Computed values

Crystal	Symmetry	Case	Method	Remark	Result
Al3 As1 P1 Sb1	Imm2, orthorhombic	-	DFT (r2SCAN)	-	computed band-gap energy 1.39 eV
Ga3 In1 Se3 Te1	P3m1, trigonal	+1.5% biaxial strain in the (0001) plane, other dimensions held	PBE+D3(BJ)	-	minimum optical phonon frequency ω_min at the Γ point (imaginary modes negative) 17.29 cm^-1
PtCoAl2 intermetallic	P4/mmm, tetragonal	-	DFT-PBE	-	magnetization M 0.19 μB/atom
CsCl-type RuSi	-	+1% biaxial strain in the (001) plane	DFT-PBE	-	V/N 12.8 Å³/atom
B1 Ga1 In2 N4	Pm, monoclinic	-	DFT-PBE	-	CBM effective mass 0.12 m_e
MnFeRh2 intermetallic	P4/mmm, tetragonal	-	revPBE	-	D(E) averaged from about 0.4 eV below to about 0.4 eV above EF 0.905 states/eV per atom; largest local magnetic moment (spin contribution) 3.338 Bohr magnetons
Co2Ni2GeSi3	Pm	-	DFT-PBE	doubtful: it includes the strain energy of another functional's geometry	formation energy from the elements -0.44 eV/atom
ZnSnCTe	I212121	-	PET-OMat-S (machine-learned potential)	-	V/N 22.4 Å³/atom
tin platinum sulfide (SnPt2S6)	P-31m, trigonal	+1% biaxial strain in the (0001) plane	GW (G0W0@PBE)	-	computed Eg^dir 1.561 eV
HfSi5N8	Pm	-	GLLB-SC	-	CBM effective mass 0.92 m_e
Mo3 Re1 S6 Se2	Cm, monoclinic	-	r2SCAN+D3(BJ)	-	minimum first-shell distance around Re 2.356 Å; maximum distance from Re to its first-shell neighbors 2.490 Å
As3 In4 P1	R3m, rhombohedral	-	DFT-PBE	-	formation energy from the elements -0.23 eV/atom
lutetium selenide (Lu2Se3)	R-3c, rhombohedral	on the lattice of Lu2S3	TPSS	doubtful: the result may have an error that comes from the set-up or the analysis	computed band-gap energy 1.25 eV
MoSSe	-	sheet	HSE03	-	computed band-gap energy 1.95 eV
vanadium niobium oxide (VNbO4)	I-4m2, tetragonal	+1% biaxial strain in the (100) plane, other dimensions held	DFT-PBEsol	-	D(E) averaged from about 0.2 eV below to about 0.2 eV above EF 0.583 states/eV per atom; spin polarization ratio near the Fermi energy 89.90 %; largest local magnetic moment (spin contribution) 1.670 Bohr magnetons; energy relative to the unstrained structure 2.341 meV/atom; mean in-plane stress σ∥ (positive = tensile) 3.632 GPa
copper indium gallium oxide (Cu2InGaO4)	P2/m, monoclinic	-3% uniaxial strain along [100], other dimensions held	DFT (r2SCAN)	-	CBM effective mass 0.50 m_e
Mo4 S5 Se3	Pm, monoclinic	-0.8% biaxial strain in the (001) plane	PBE+D3(BJ)	-	computed band-gap energy 0.76 eV
Ge1 O2 Sn1	P4mm, tetragonal	at 2 GPa	r2SCAN+rVV10	-	computed band-gap energy 0.51 eV
As4 Ge3	P-43m, cubic	-	revTPSS	-	V/N 23.2 Å³/atom
titanium vanadium oxide (TiVO4)	Cmmm, orthorhombic	-	DFT-PBE	-	D(E) averaged from about 0.2 eV below to about 0.2 eV above EF 0.465 states/eV per atom; spin polarization ratio near the Fermi energy 99.73 %; largest local magnetic moment (spin contribution) 0.913 Bohr magnetons
RhNiCu	I4mm	+2% biaxial strain in the (001) plane, other dimensions held	DFT (LDA)	-	magnetization M 0.33 μB/atom
As4 Ga8 N1 P3	R3m, rhombohedral	-	DFT-PBEsol	doubtful	GH 47.61 GPa; Hill-averaged Young's modulus 119.2 GPa; elastic constant C11 151.4 GPa; elastic constant C12 47.77 GPa; elastic constant C13 39.07 GPa; elastic constant C33 166.2 GPa
zirconium titanium oxide (ZrTi3O8)	P-4m2, tetragonal	-2.4% biaxial strain in the (110) plane	DFT (r2SCAN)	-	V/N 11.9 Å³/atom
In1 S3 Sb1	R3m, rhombohedral	-	PET-OMAD-S+D3(BJ) (machine-learned potential)	-	elastic constant C44 22.16 GPa